First-principles data

| formula | symmetry | case | method | remark | result | measured |
|---|---|---|---|---|---|---|
| HfPtSe2Te2 | Pm | two-dimensional structure, 2 layers | PBE+D3(BJ) | - | mean distance to the nearest neighbour 2.625 Å; height between the outermost atoms 9.934 Å; mean spacing of the layers 6.272 Å | - |
| ordered PbZr0.5Ti0.5O3 | Pmm2 | F at the O position (next to 2 Ti), 1 in 24 | DFT (PBEsol) | doubtful | net spin moment of the cell 0.469 μB; largest spin moment on one atom 0.097 μB | - |
| In2SbBi(010) slab | P2_1/m | 4.8 Å film | DFT (PBEsol) | - | work function 4.2 eV | - |
| YInAl4N6 | Cm | - | DFT (PBEsol) | - | mean electron effective mass 0.28 m_e | - |
| In3GaAl3As7 | Cm | S substituting for As (site 3 of 7), 1 in 21 | PET-OMat-S (machine-learned potential) | - | substitution energy -0.1 eV | - |
| Fe3Co | Pmma | (100) surface, 5.9 Å film | DFT-LDA | - | net magnetic moment 2.4 μB/atom | - |
| ordered Hf0.5Ti0.5Si(010) slab | P2_1/m | 7.4 Å film | WC | - | work function 3.6 eV | - |
| B4 MgO(10-10) slab | - | 8.6 Å film | DFT (PBE) | - | surface energy 1.3 J/m2 | MgO (Fm-3m): mean surface energy 1.15 J/m² (surface enthalpy, heat of solution) |
| PtNi6 | C2/m | - | MACE-MPA-0 (machine-learned potential) | without LO-TO splitting | highest zone-center phonon frequency 256 cm-1 | - |
| Pt3Au2Cu(100) slab | C2/m | 4.3 Å film | EAM (force field) | - | surface energy 1.9 J/m2 | - |
| melonite (NiTe2) | - | (10-10) face, 6.6 Å film | DFT-LDA | doubtful: it includes the strain energy of another functional's geometry | surface energy 0.7 J/m2 | - |
| KTlBr2 | P-3m1 | (11-20) surface, 9.0 Å film | DFT (PBE) | - | computed smallest direct gap 3.172 eV | - |